{"compound": "cubic SnAgSc", "space_group": "F4̄3m, No. 216", "method": "PET-OMAD-S (machine-learned potential)", "bulk elastic modulus [GPa]": 80}
{"compound": "trigonal Mg₂SrSb₂", "space_group": "P3̄m1, No. 164", "method": "GGA-PBEsol", "density [g/cc]": 4.246, "nearest-neighbor distance averaged over all atoms [Å]": 2.962, "a-axis length [Å]": 4.701, "lattice constant c [Å]": 7.759, "average distance from the Sr site to its 6 nearest neighbors [Å]": 3.354, "experiment": "density 4.2 g/cm³ (Al2CaSi2 type, X-ray density), a = 4.7, c = 7.83 Å (Al2CaSi2 type, X-ray diffraction)"}